Crystal	Case	Theory	Remark	Equilibrium charge state at E_F = E_C in Si [e]
Si monovacancy near the interface between HfO₂ and Si(001)	1.7 Å into the Si from interface 1, the upper (001) face of Si against HfO2, at a site bonded to 4 Si	HISS	one site in one model; shallow levels aren't counted; the defect moves or rebonds away from this site; includes a wider rearrangement of the stack	0.00